| crystal | space group | theory | remark | highest-frequency Γ mode without LO–TO splitting [cm-1] |
|---|---|---|---|---|
| HfMoN2 | C2/m | SevenNet-l3i5 (machine-learned potential) | without LO-TO splitting | 539 |
| IrCo7 | Fmmm | PET-OMat-S (machine-learned potential) | without LO-TO splitting | 244 |